Computed values

Sn2Ga2Co3 (R-3m, No. 166); r²SCAN; density 8.926 g/cm³; mean distance to the nearest neighbour 2.454 Å; lattice constant a 4.246 Å; lattice constant c 19.79 Å; mean distance from the Sn site to its 7 nearest neighbours 2.595 Å
Al7MgSr2 (P-4m2, No. 115); GGA-PBEsol; lattice constant a 4.422 Å; lattice constant c 11.47 Å; density 2.875 g/cm³; mean distance to the nearest neighbour 2.797 Å
SnZnCu2S4 (Ama2, No. 40); EV93; computed band gap 0.0 eV
Sn4CdMgO6 (Pm, No. 6); GAM (remark: doubtful: it includes the strain energy of another functional's geometry); energy of formation -1.2 eV/atom
C8H18As2O4 (C2/m, No. 12); r2SCAN+rVV10 (remark: doubtful); hole mass (harmonic mean over directions) 3.984 m_e
LuVNO (P4/mmm), +1.5% biaxial strain in the (001) plane; HSE; computed band gap 2.0 eV
Bi6S2Te7 (C2/m, No. 12), under biaxial strain of -4.5% in the (100) plane; evGW0@r2SCAN; computed smallest direct gap 1.018 eV
BiPd3 (I4/mmm, No. 139); GGA-PBEsol; volume 17 Å³/atom
Cr2Ti2HfN5 (R3m, No. 160), under biaxial strain of +0.8% in the (0001) plane; HSE; density of states within about 0.2 eV of the Fermi level 0.162 states/eV per atom; spin polarisation near the Fermi level -14.82 %; largest spin moment on one atom 2.597 μB; energy relative to the unstrained cell 2.278 meV/atom; mean in-plane stress, positive in tension 4.654 GPa
Fe4STe3 (P4mm, No. 99); TPSS; density of states within about 0.2 eV of the Fermi level 0.735 states/eV per atom; spin polarisation near the Fermi level 35.74 %; largest spin moment on one atom 2.173 μB
FeRuBa2O6 (P4/mmm, No. 123), P4/mmm configuration, 67% heteroatomic pairs; GGA-PBEsol; density of states within about 0.4 eV of the Fermi level 0.549 states/eV per atom; spin polarisation near the Fermi level 13.75 %; largest spin moment on one atom 3.293 μB
MoW3O12 (Pmm2, No. 25), under biaxial strain of +1% in the (010) plane; r²SCAN; lattice constant a 5.364 Å; lattice constant b 10.54 Å; lattice constant c 4.019 Å; density 6.134 g/cm³; mean distance to the nearest neighbour 1.820 Å; shortest distance from Mo to its first shell of neighbours 1.707 Å
PdBaS2 (Cmcm, No. 63), -3% (001) biaxial strain, out-of-plane dimension fixed; HSE; computed smallest direct gap 1.519 eV; energy relative to the unstrained cell 19.05 meV/atom; mean in-plane stress, positive in tension -4.212 GPa
SiCl4 (I-43m, No. 217); PET-OMat-S+D3(BJ) (machine-learned potential); bulk modulus 4 GPa
Sc2MgGeO6 (P-6m2, No. 187); LDA (VWN); computed smallest direct gap 1.726 eV
WAs2 (Cmc21, No. 36), uniaxial strain ∥ [001]: -1.5%; DFT-LDA; density of states within about 0.2 eV of the Fermi level 0.220 states/eV per atom
C3H6O (P21/c, No. 14); OFR2; computed smallest direct gap 3.568 eV
Sn2AgAuNi (P3m1, No. 156); r²SCAN; energy of formation 0.0 eV/atom
SrScNi2Ga2 (P-3m1), on the lattice of SrScPt2Ga2; WC (remark: doubtful: a control may not isolate what it is meant to, or may not be quite as described); density of states within about 0.2 eV of the Fermi level 0.671 states/eV per atom
ZnBe2Mg2Te5 (R3m, No. 160), P = 2 GPa; HSE; density of states within about 0.2 eV of the Fermi level 0.142 states/eV per atom
Ti5Sc3P8 (R-3m, No. 166); DFT-LDA; density of states within about 0.4 eV of the Fermi level 0.528 states/eV per atom
VFe3 (Pm-3m); GGA-PBEsol (remark: doubtful); elastic constant C12 208.7 GPa; elastic constant C44 168.3 GPa; largest spin moment on one atom 1.074 μB; Poisson's ratio (Hill average) 0.309; longitudinal speed of sound in a polycrystal 6.769 km/s; transverse speed of sound in a polycrystal 3.556 km/s
y-Y2Si2O7, [001]–[010] shear strain: +2.25%; r²SCAN (remark: doubtful); hole mass (harmonic mean over directions) 4.501 m_e
C10H8N2 (P21/c, No. 14), uniaxial strain ∥ [001]: +3%; rVV10 (remark: doubtful); hole mass (harmonic mean over directions) 3.524 m_e